Calculated properties

Ru(0001), with a full layer of H in fcc hollows, N atom (in C16H40N4Ta, which has no bond to the surface; bonded to H, 2 C and Ta) of reacted Ta(NtBu)(NEt2)3 (turned into C16H40N4Ta (with H from the slab, with no bond to the surface)), coverage 0.63 per nm² / RPBE ΔSCF on r2SCAN+rVV10 geometries (remark: its lab check passed, but had no case like this; other products may be lower; the hole is probably overscreened in this small cell) / N 1s BE (vs. EF, one-point calibration to experiment): 400.83 eV
H-precovered InN(0001), reaction B(C2H5)3(g) + H* → B(C2H5)2* + C2H6(g) (exchange with a surface group; the molecule's C atom bonds to the surface group's H atom, and the rest of the molecule stays on the surface) at a surface In atom, 75% H coverage of the top-layer atoms, lateral cell area 1.30 nm² / r2SCAN+rVV10 / R(C-H) in the transition-state geometry, new bond: 1.40 Å / R(B-C) in the transition-state geometry, bond broken: 1.86 Å / R(In-H) in the transition-state geometry, bond broken: 2.28 Å / lower bound on the imaginary mode frequency at the first-order saddle point: 810 cm^-1